tavorite LiPVO4F, tin-for-phosphorus substitution, 1/4 substitution
functional: r2SCAN-L
total spin moment per cell: 7 μB
maximum spin magnetic moment on a single atom: 1.827 μB

ordered In0.25Ga0.75Se0.75S0.25 in Pm, sheet, 1 ML
functional: TASK
calculated Eg (direct): 3.094 eV